monoclinic La3Cs3TeS5 in Cm was studied in TM, where its formation energy equals -1.89 eV/atom. Within PET-OMat-S (machine-learned potential), Mg2ZnSi in Amm2 is found to have a shear modulus (Hill average) of 29.52 GPa, a Young's modulus (Hill average) of 75.39 GPa, a Poisson's ratio (Hill average) of 0.277, a longitudinal speed of sound in a polycrystal of 5.569 km/s, a transverse speed of sound in a polycrystal of 3.092 km/s and an elastic Debye temperature of 383.6 K. rhombohedral ordered GaP0.8Sb0.2 in R3m was studied in GFN1-xTB (tight binding), where its elastic constant C44 equals 26.89 GPa, its Poisson's ratio (Hill average) equals 0.306, its Vickers hardness (empirical estimate) equals 4.427 GPa, its longitudinal speed of sound in a polycrystal equals 5.020 km/s, its transverse speed of sound in a polycrystal equals 2.653 km/s and its elastic Debye temperature equals 307.4 K. tetragonal GaCd2LiS4 in I-42m (on the lattice of LiZn2GaS4) was studied in HSE06+BSE, where its refractive index at 589 nm with excitons equals 2.491.